Calculated properties

clean Cu(111) vs. amorphous SiO2 with 4.1 OH/nm², initial uptake of Hf(NO3)4 after the inhibitor acetic acid (100 Pa; a layer with a one-molecule gap in each cell wherever it stays), precursor at 10 Pa
functional: transition-state theory on r²SCAN+rVV10 (no better than guessing on published processes)
remark: this method missed its lab check on sticking probabilities; first steps on ideal surfaces, not a film's selectivity; one patch of a glass that a learned potential made; the slab has a lower form; this approach missed its lab check on selectivity; uptake on Cu(111) is rough
log10[uptake rate on Cu(111) / uptake rate on SiO2] at 250 °C: 1.4